Simulation summary

Within DFT-PBEsol, Co2HfSi2 (I4/mmm) is found to have a volume of 13.0 Å³ per atom.
Ti3NbSi2 (Fmm2) was studied in DFT-r2SCAN, where its theoretical density equals 5.186 g/cc, its mean nearest-neighbor separation equals 2.580 Å, its lattice parameter along the a axis equals 4.973 Å, its length of lattice vector b equals 8.666 Å, its cell parameter along the c axis equals 8.698 Å and its average nearest-neighbor distance at the 15-coordinate Nb site equals 2.992 Å.